DFT results

DFT-r2SCAN gives HfMoC2 [R-3m] an electronic DOS in a window of about ±0.2 eV centered on the Fermi energy of 0.297 states/eV per atom and a mean Fermi velocity ⟨v<sub>F</sub>⟩ of 5.368 10⁵ m/s.